First-principles data

WC-type ruthenium monoboride, under biaxial strain of +1.2% in the (11-20) plane
functional: DFT (PBEsol)
calculated VBM–CBM gap: 0.0 eV

Ti-Ta-Mo compound Ti2TaMo3 (P3m1)
functional: MACE-MPA-0 (machine-learned potential)
average volume per atom: 16 Å3/atom